According to RPBE//rev-vdW-DF2, the reaction CH3CHCH* → CH3CCH* + H* on Si-terminated PtSi(011) (axes b < a < c) (remark: not checked against measurements) has a reaction energy (each species adsorbed separately) of 0.03 eV.
At the ωB97M-V//ωB97X-D3(BJ) level, the exchange reaction TiBr$_4$(g) + Al(CH$_3$)$_3$(g) → Ti(CH$_3$)Br$_3$(g) + Al(CH$_3$)$_2$Br(g) shows a Eckart tunneling factor at the highest transition state (100 °C) of 1, a Eckart tunneling factor at the highest transition state (200 °C) of 1, a Eckart tunneling factor at the highest transition state (300 °C) of 1 and a Eckart tunneling factor at the highest transition state (400 °C) of 1.
At the optB88-vdW//r²SCAN+rVV10 level, the reaction RuO4 → RuO3* + O* at a full inhibitor layer of benzotriazole (bound by benzotriazole → C6H4N3* + ½ H2; 4.7 per nm²) on clean copper (111) surface (in-plane cell area 1.48 nm²) (remark: not checked against measurements; the inhibitors move aside, over an unknown barrier) shows a reaction energy (from the separated reactants to the adsorbed products) of -1.04 eV.
At the ωB97M(2)//PBE0-D3(BJ) level, the gas-phase reaction VI3 → VI2 + I shows a bond dissociation enthalpy at 298 K of 209.8 kJ/mol.
According to ωB97M-V//ωB97X-D3(BJ), the dissociation of gaseous Sn(NH$_2$)$_3$⁻ into Sn(NH$_2$)$_2$ and NH$_2$⁻ (remark: not checked against measurements) has a dissociation energy at 0 K of 2.55 eV.
According to rev-vdW-DF2//r²SCAN+rVV10, the reaction APTES → C9H22NO3Si* + H* (by C-H scission; APTES = (3-aminopropyl)triethoxysilane) on bare Ru(0001) (1.01 nm² cell) (remark: r2SCAN+rVV10 missed its lab check on barriers; crowded by its periodic images) has an activation barrier (from the adsorbed state) of 0.44 eV and a transition-state energy (relative to the separated reactants) of -1.68 eV.
At the rev-vdW-DF2 level, NiCp2 adsorbed on Ni(111) shows a zero-point energy change on adsorption of -0.05 eV, a net Bader charge on the adsorbate of 0.02 e, a work function change on adsorption (one adsorbate per 1.32 nm²) of -1.26 eV and a highest harmonic wavenumber of the adsorbate of 3156 cm-1.
According to CCSD(T)//ωB97X-D3(BJ), gaseous NbI4 (name: niobium tetraiodide) (remark: not checked against measurements) has a vertical ionization energy of 6.92 eV, an adiabatic ionization energy of 7.04 eV and an adiabatic electron affinity of 2.95 eV.
According to DD-PBE0 on HSE06 geometries, a silicon–nitrogen divacancy (V$_{\mathrm{Si}}$–V$_{\mathrm{N}}$) in disilicon dinitride oxide (Cmc2$_1$) (charge 0, spin 1/2, about C1 symmetry, nucleus: Si with 1 O at 1.62 Å and 3 N at 1.72 to 1.74 Å, 4.26 Å from the atom with the most spin) has a net spin on the atom (in its Voronoi cell) of 0.000 electrons.
According to transition-state theory on ωB97M-V//r²SCAN+rVV10, the ligand transfer Cl* + HCOOH → HCOO* + HCl, which hands HCOO to a top Co atom (originally bonded to 5 Cl) on CoCl2(10-14) (1.49 nm² cell) (remark: r2SCAN+rVV10 missed its lab check on barriers; the products lie above the transition state) has a log10 of the rate of crossing the barrier in s⁻¹ (from the gas at 1 Torr, per free site, 150 °C) of -0.3, a log10 of the rate of crossing the barrier in s⁻¹ (from the gas at 1 Torr, per free site, 250 °C) of -0.1, a log10 of the rate of crossing the barrier in s⁻¹ (from the gas at 1 Torr, per free site, 350 °C) of 0.1, a log10 of the rate constant of crossing the barrier in s⁻¹ (from the adsorbed state, 150 °C) of 1.4, a log10 of the rate constant of crossing the barrier in s⁻¹ (from the adsorbed state, 250 °C) of 3.5 and a log10 of the rate constant of crossing the barrier in s⁻¹ (from the adsorbed state, 350 °C) of 4.9.
According to a mean-field microkinetic model on r²SCAN+rVV10//rev-vdW-DF2 (worse than guessing on published processes), thermal ALD of IrAl on Al/Ir-terminated IrAl(110) from Ir(EtCp)(cod), then AlH3(N(CH3)3) (doses: 10 Pa for 2 s then 100 Pa for 10 s, with 5 s purges, cod: 1,5-cyclooctadiene) (remark: this model missed its lab check; the model has no sink for the precursor's carbon, so any that stays limits growth; the cycles deposit an excess of the co-reactant's metal, with solid C favoured; the co-reactant alone keeps depositing its own metal) has a net Al growth per cycle (300 °C) of 790 atoms/nm², a net Ir growth per cycle (300 °C) of 0.0064 atoms/nm², a net Al growth per cycle (400 °C) of 48000 atoms/nm² and a net Ir growth per cycle (400 °C) of 0.0053 atoms/nm².
At the r²SCAN+rVV10 level, Ir single atom + V_S(top) + V_S(bottom), nearest pair, in free-standing 1T-SnS$_2$ monolayer (remark: this method missed its lab check) shows a binding energy (at its deepest site, against the free atom, positive if bound) of 7.25 eV, an energy relative to the free atom (at the transition state for passing through) of -4.95 eV, an energy relative to bulk Ir (at its deepest site) of 0.33 eV, an energy relative to bulk Ir (at the transition state for passing through) of 2.64 eV, an energy relative to an adatom on the pristine sheet (at its deepest site) of -1.58 eV and an energy relative to an adatom on the pristine sheet (at the transition state for passing through) of 0.72 eV.
According to rev-vdW-DF2, CH$_3$NHCH* on W(110) has a shortest bond from adsorbate C to surface W of 2.13 Å, a shortest bond from adsorbate N to surface W of 2.22 Å, a longest C-H bond length within the adsorbate of 1.14 Å, a longest C-N bond length within the adsorbate of 1.48 Å and a N-H bond length within the adsorbate of 1.02 Å.
At the B2GP-PLYP-D3(BJ)//ωB97X-D3(BJ) level, the gas-phase dissociative electron attachment e⁻ + Ge(OH) → Ge⁻ + OH (remark: not checked against measurements) shows a thermochemical threshold energy at 0 K of 3.07 eV.
At the r²SCAN level, an In atom (bonded to 6 O; to 5 O without the defect; 3.40 Å from the defect) at interstitial H (charge -1; as H on metal; nearest metals In at 1.8 Å, Ga at 2.0 Å, Ga at 2.6 Å, Zn at 2.8 Å and In at 3.4 Å) in amorphous In-Ga-Zn oxide (In:Ga:Zn = 5:1:3) (remark: such values missed their lab check, which had only other elements; a learned potential made the glass; usually not the lowest form at this charge) shows a quadrupole coupling C_Q of ¹¹⁵In of 250 MHz and a field-gradient asymmetry η of 0.88.
At the r²SCAN+rVV10 level, Te on Se's site in free-standing monolayer PdSe2 (pentagonal) (remark: a lower bound, as the guest's own compounds aren't counted; not checked against measurements) shows a formation energy when neutral (Se-rich, with Te from solid Te) of 0.12 eV and a formation energy when neutral (Pd-rich, with Te from solid Te) of -0.13 eV.
According to ωB97X-D3(BJ), gaseous TiI⁺ (triplet, cation of: titanium monoiodide) has a Ti-I distance of 2.472 Å.
According to ωB97M-V//ωB97X-D3(BJ), the gas-phase dissociation Mn(iPr-amd)⁻ → Mn + iPr-amd⁻ (iPr-amd: N,N'-diisopropylacetamidinato) (remark: not checked against measurements) has a dissociation energy at 0 K of 1.13 eV.
According to r²SCAN, an O atom (bonded to 1 In and 3 Zn; 3.61 Å from the defect) at interstitial H (charge -1; as a hydroxyl; nearest metals Zn at 2.5 Å, Zn at 2.6 Å, Zn at 2.7 Å, In at 2.8 Å and Zn at 3.0 Å) in amorphous InZnO_x (In/Zn = 1/1) (remark: such values missed their lab check; a learned potential made the glass; it may ionize in a larger cell; metals trap two of the electrons, and in HSE06 such forms are almost never as stable as charge +1; includes a lasting rearrangement of the glass; the sign means little, as η is near 1) has a quadrupole coupling C_Q of ¹⁷O of -2.08 MHz and a field-gradient asymmetry η of 0.91.
At the ωB97M-V//ωB97X-D3(BJ) level, gaseous MnF4 (name: manganese tetrafluoride) (remark: not checked against measurements) shows an adiabatic ionization energy of 12.20 eV, a vertical electron affinity of 3.91 eV, an adiabatic electron affinity of 5.22 eV and an anion vertical detachment energy of 6.53 eV.
At the RPBE level, the Σ83 (735)[11-2] symmetric tilt grain boundary in rock-salt TiN (remark: not checked against measurements) shows a grain boundary energy of 2.174 J/m².
According to PBE0-D3(BJ), gaseous YBr3 has a dipole moment of 0.00 D, a HOMO energy of -8.47 eV, a calculated HOMO-LUMO gap of 5.58 eV, a zero-point energy of 5.5 kJ/mol, a standard entropy at 298 K of 369 J/(mol K) and a harmonic wavenumber of the strongest infrared band of 291 cm-1.
According to HISS, a H interstitial defect in α-aluminum(III) oxide (R-3c) (total spin moment of 0 μB in the +1 charge state and 1 μB in the 0 charge state) (remark: one charge is never the lowest (negative U); one vibration describes it poorly; from an extrapolated curve; such values missed their lab check) has a Huang Rhys factor (charge 0, from the geometry of charge +1) of 60.
At the r²SCAN+rVV10 level, Y-doped rutile TiO$_2$ with 2 Y replacing Ti and 1 O vacancy per 8 formula units (most stable configuration found, (110)-oriented film coherently strained on MoO$_2$, P1 symmetry, ideal rutile axes with a ≤ b) (remark: not checked against measurements; the rutile cell is partly reconstructed; functionals give different space groups; for one orientation of the dopants) shows a lattice constant a of 4.833 Å, a lattice constant b of 5.364 Å, a lattice constant c of 2.786 Å, a volume per formula unit of 35.37 Å³ and a largest deviation of a cell angle from 90° of 11.1 degrees.